First-principles data

We ran the study of adsorption in HSE06 (starting from r2SCAN's structures) on the (11-20) surface of Ti2NbMo2 (R-3m) and found that its HSE06 ΔE_ads(H) is -1.14 eV, its HSE06 ΔE_ads(N) is -2.80 eV and its HSE06 adsorption energy difference ΔE_H* − ΔE_N* is 1.66 eV.